{"formula": "tetragonal BaSr₁₅", "sg": "P4/mmm, tetragonal", "case": "neutral V_{Sr} (site 3 of 7), 32-atom supercell", "xc": "optB88-vdW", "electronic DOS in a window of about ±0.4 eV centered on the Fermi energy [states/eV per atom]": 1.436}
{"formula": "orthorhombic TiClI₂", "sg": "Cmcm, orthorhombic", "case": "neutral V_{I}, supercell size: 32 atoms, reference: pure elements", "xc": "r²SCAN+D3(BJ)", "E_f [eV]": 2.20}
{"formula": "tetragonal Sr₂Cu₂ZnO₂Se₂(100) surface", "sg": "I4/mmm, tetragonal", "case": "thickness t = 6.0 Å", "xc": "r²SCAN+D3(BJ)-ATM", "valence band maximum below the vacuum level [eV]": 3.47}
{"formula": "hexagonal La₅Sb₃", "sg": "P6₃/mcm, hexagonal", "xc": "PBEsol", "electronic DOS in a window of about ±0.4 eV centered on the Fermi energy [states/eV per atom]": 1.040}